amorphous Al2O3 with 7.2 OH per nm², Cl atom (bonded to Al; accepting an H bond from O; one of 2 alike) of intact adsorbed AlMeCl2, coverage 0.90 per nm²
functional: r²SCAN+rVV10
remark: one small patch, and a learned potential made the glass; the surface is metastable, as it has a lower form
Cl-Al bond distance: 2.18 Å
length of the hydrogen bond accepted from oxygen, measured between H and the acceptor: 2.15 Å
height h above the top non-H atom of the adsorbate-free slab: 0.5 Å